Simulation summary

reaction Si2H6* → 2 SiH3* on Rh(111) precovered with 2.5 Me-amd per nm², 1.57 nm² cell, Me-amd: N,N'-dimethylacetamidinate / rev-vdW-DF2 (remark: this method missed its lab check on clean surfaces' barriers; it may split as it lands; the path may rise further; only an estimate, as no saddle converged; further bonds break past the saddle) / activation energy from the adsorbed reactant: 0.04 eV
(0001)-oriented wurtzite Al0.67Sc0.33N between shorted (111)-oriented aluminum electrodes, 8 cation planes thick, ordered alloy with zigzag chains of the rarer cation, fcc Al strained to fit the film, abrupt single-domain model, polarized from bottom to top, with one N moved from the film's outermost layer into the electrode at the bottom interface, one per 55 Å², neutral cell, planes counted from the interface that the polarization points away from / r2SCAN+rVV10 (remark: not checked against measurements; an electrode reconstructed) / out-of-plane polar shift between the cation and anion sublattices at cation layer 1: 0.46 Å / out-of-plane polar shift between the cation and anion sublattices at cation layer 2: 0.51 Å / out-of-plane polar shift between the cation and anion sublattices at cation layer 3: 0.52 Å / out-of-plane polar shift between the cation and anion sublattices at cation layer 4: 0.51 Å / out-of-plane polar shift between the cation and anion sublattices at cation layer 5: 0.51 Å / out-of-plane polar shift between the cation and anion sublattices at cation layer 6: 0.51 Å
a-InGaZnO (In:Ga:Zn = 4:2:3), O atom (of those within 4 Å) whose 1s level changes most at an O vacancy holding one H (charge -1; with two electrons trapped on metals) / LAK on r2SCAN geometries (remark: such values missed their lab check; a learned potential made the glass; most sites may ionize in a larger cell; some sites include a lasting rearrangement of the glass; most sites are probably less stable than at charge +1) / average of abs(C_Q) for oxygen-17 over the 3 sites where it is bound to 1 In, 1 Ga and 1 Zn: 4.49 MHz
Os adatom on W(100) / r2SCAN+rVV10 (remark: the slab's magnetism may be an artefact) / shortest interatomic distance to W at the top of the lowest hopping barrier: 2.36 Å / Δz from the clean surface's topmost atom, at the saddle point of the hop with the lowest activation energy: 1.90 Å / Bader charge at the transition state of the lowest-barrier hop: -0.73 e / absolute value of the Hirshfeld-projected spin moment on the adatom, easiest-hop TS: 0.79 μB
thermal ALD of TiSi on Si-terminated TiSi(210) (axes b < c < a) from Ti(CH3)2Cp2, then SiH4, then H2, doses: 10 Pa for 2 s then 100 Pa for 10 s then 100 Pa for 10 s, with 5 s purges / a mean-field microkinetic model on r2SCAN+rVV10//rev-vdW-DF2 (worse than guessing on published processes) (remark: this model missed its lab check; growth from the precursor alone may be false; the model has no sink for the precursor's carbon, so any that stays limits growth; self-limited growth, off the film's composition, with solid SiC favoured; the cycles swing, perhaps falsely, and their mean is taken) / net Si GPC at 400 °C: 1.1 atoms/nm² / net Ti GPC at 400 °C: 0.56 atoms/nm²
aqueous cleavage of the Si-O bond of Si(OSi(OH)3)F2-OSi(OH)3 (a cluster model of SiO2) by H3PO4, extra explicit waters: 3, etchant: 1 M, mechanism: associative / PBE0-D3(BJ)/SMD//B3LYP-D4 (remark: this method missed its lab check) / ΔG_RC relative to isolated reactants (T = 25 °C): 11.6 kJ/mol / ΔG_IM relative to the sum of the isolated reactants (adduct intermediate, T = 25 °C): 7.5 kJ/mol
Mg at the Σ7(321)[-111] symmetric tilt GB in fcc Ir, areal solute density 1.21 atoms/nm² / RPBE (remark: the same calculation in r2SCAN missed its lab check) / solute segregation energy from its most stable site in bulk Ir to the most favourable segregation site (negative for exothermic segregation): -0.20 eV
gaseous Ir(EtCp)2, name: bis(ethylcyclopentadienyl)iridium / binary-encounter-Bethe (BEB) theory on G0W0 levels//ωB97X-D3(BJ) (remark: not checked against measurements) / peak electron-impact total ionization cross section (TICS): 46.4 Å² / electron impact energy at maximum σ_ion: 68 eV
O vacancy near the interface of SiO2 on polar Al0.25Ga0.75N surfaces, 4.4 Å into the amorphous SiO2 from interface 1, the metal face, (0001), of Al0.25Ga0.75N against SiO2, at a site bonded to 2 Si, Fermi level at the VBM of Al0.25Ga0.75N, against O2 molecules / HSE06 hybrid DFT (remark: one site in one model; includes a wider rearrangement of the stack; not converged with the cell's size; not checked against measurements) / ΔE_f, charge state +2: -0.26 eV / ΔE_f, charge state +1: 2.21 eV
gaseous Pd(MeCp)(allyl), name: (allyl)(methylcyclopentadienyl)palladium / binary-encounter-Bethe (BEB) theory on Hartree-Fock orbitals with an ωB97M-V threshold (remark: not checked against measurements) / σ_ion (total, electron impact, 50 eV): 24.8 Å² / σ_ion (total, electron impact, 70 eV): 26.3 Å² / σ_ion (total, electron impact, 100 eV): 25.7 Å² / σ_ion (total, electron impact, 200 eV): 20.6 Å² / σ_ion (total, electron impact, 500 eV): 12.2 Å² / σ_ion (total, electron impact, 1000 eV): 7.45 Å²
H_i defect in amorphous In-Ga-Sn-Zn oxide (In:Ga:Sn:Zn = 2:1:1:2), averaged over O sites coordinated by 1 In, 2 Sn and 1 Zn / r2SCAN meta-GGA (remark: a learned potential made the glass; not checked against measurements) / energy relative to the average O site, charge +1: 0.41 eV
monoclinic HfO2 (P21/c), Ba on Hf's site next to Ta on Hf's site, charge -2, spin 1/2, about C1 symmetry, nucleus: Ba with 7 O at 2.36 to 2.59 Å, part of the defect, 3.35 Å from the atom with the most spin / DD-PBE0 on HSE06 geometries (remark: the sign means little, as η is near 1) / ¹³⁷Ba nuclear quadrupole coupling constant: -86.6 MHz
silicon on the hafnium site near the interface of o-Hf0.5Zr0.5O2(100) on a-SiO2, 6.3 Å inside o-Hf0.5Zr0.5O2 from interface #1, site with 7 O neighbours / HSE06 hybrid DFT (remark: one site in one model) / total spin moment in charge state -2: 0.00 μB / shortest bond length of the Si atom, to O, charge state -2: 1.752 Å / q_IAO(Si), charge state -2: 0.78 e
first transition state in the aqueous cleavage of the Si-C bond of Si(OH)3-C2H5 (a cluster model of a low-k film, as made or after a plasma) by HF2⁻, 3 further explicit waters, etchant at 1 mol/L, associative path; at this point: Si-F forms / ωB97M-V/SMD//B3LYP-D4 / Wiberg bond index of the Si–C bond to the leaving group: 0.77 / q_IAO(central Si): 1.82 e / intrinsic atomic orbital (IAO) charge of the departing carbon: -0.74 e / Wiberg bond index of the forming Si–F bond: 0.19
carbon (Fd-3m), complex formed by S at a substitutional site and S at a substitutional site, charge +1, C2h symmetry, atom: the other of the defect's two S, with 3 C and 1 S as neighbours / HSE06 at r2SCAN's lattice / Einstein frequency along the stiffest axis (all other atoms fixed): 849 cm⁻¹
cubic gallium(III) arsenide, complex formed by a H interstitial and Si substituting for Ga, charge +1, spin 1/2, about C3v symmetry, nucleus: Si with 1 H at 1.54 Å and 3 As at 2.36 Å, part of the defect, 3.4 Å from the atom with the most spin / DD-PBE0 on HSE06 geometries (remark: this charge is never the stable one; the isotropic part lacks core polarization) / ²⁹Si isotropic hyperfine coupling constant: -226 MHz / axial component b of the ²⁹Si hyperfine tensor (A∥ = a + 2b): -25.7 MHz
glassy Ga2O3, Ga atom (with a share of the trapped electrons; neighbours O at 1.88, 1.89 and 1.93 Å; nearest metal Ga at 2.45 Å; 5.11 Å from the defect) at interstitial H (charge -1; as a hydroxyl; nearest metals Ga at 2.3 Å, Ga at 2.5 Å, Ga at 2.7 Å, Ga at 2.8 Å and Ga at 3.0 Å) / r2SCAN meta-GGA (remark: not checked against measurements; a learned potential made the glass; metals trap two of the electrons; includes a lasting rearrangement of the glass; without the cell's charged background, about 0.2 eV higher per unit of positive charge; with the core hole its sign may differ) / Ga 1s binding energy shift in the initial-state approximation, relative to the Ga mean in the pristine film: -0.16 eV / defect-induced initial-state shift in the Ga 1s binding energy of the same atom: -0.07 eV
V_O in amorphous Ga-Zn-O (Ga:Zn = 5:1 at. ratio) / HSE06 hybrid DFT (remark: a learned potential made the glass; not checked against measurements) / standard deviation over samples of the long-range migration barrier from the deepest site, charge +2: 0.22 eV
rutile stannic oxide, N substituting for O, total spin moment of 1 μB in the +4 charge state and 2 μB in the +3 charge state, with a metastable structure in the +4 charge state / HISS (remark: it has rearranged away from the named sites; the same atoms are lower as another defect; one charge is never the lowest (negative U); an unsure charge correction; one vibration describes it poorly; from an extrapolated curve; such values missed their lab check) / Huang–Rhys S of the final charge state +4 after a vertical transition at the geometry of charge state +3: 39 / Huang–Rhys S of the final charge state +3 after a vertical transition at the geometry of charge state +4: 150
θ-TaN(0001), with a full layer of NH in the places of the next N, band of the bend of NH bonded to three Ta (the highest in wavenumber of 3 such; 3 modes per cell), 0.9 nm² cell / r2SCAN+rVV10 (remark: not checked against measurements; an idealized termination) / IR intensity per cell with the field normal to the surface: 0.0 km/mol
initially bare InP(110), after adsorbing 12.2 O per nm², 1.47 nm² cell / r2SCAN+rVV10 (remark: a rebuilt layer, which a real surface needn't reach; from a provisional projection) / initial mean ICOHP of intact In–P backbonds, surface In later bonded to 1 added O: -4.41 eV / bond-averaged ICOHP for intact back bonds from surface In with 1 added O to neighboring P, after modification: -4.61 eV
pristine monoclinic WO3(001) slab after swapping 3.7 O atoms per nm² for 2 Br atoms each, reaction O(surface) + Br2(g) → 2 Br(surface) + 1/2 O2(g), periodic surface cell, 1.08 nm² in area / RPBE//r2SCAN+rVV10 (remark: not checked against measurements) / mean energy change of the reaction on going from zero to this coverage: 1.67 eV
diamond cubic silicon (Fd-3m), complex formed by a C interstitial and Pt at a substitutional site, total spin moment of 1 μB in the +1 charge state and 0 μB in the 0 charge state, with a metastable structure in the 0 charge state / DD-r2SCAN (remark: the same atoms are lower as another defect) / (+1/0) defect level above the top of the valence band: 0.41 eV / donor ionization energy (+1/0): 0.74 eV
initially clean Al(111) surface with Cl at a coverage of 10.9 × 10¹⁴ cm⁻², recoil ejection of AlCl2 from the surface, AlCl2 with 2 Al-Cl bonds to the surface given a translational kick straight out along the normal, its Al starting 1.96 Å under the highest atom, in a 0.83 nm² cell at 0 K / RPBE on r2SCAN geometries (remark: the same calculation in r2SCAN missed its lab check on differences between elements' cohesive energies) / energy to remove a neutral AlCl2 fragment to infinity without any relaxation: 2.79 eV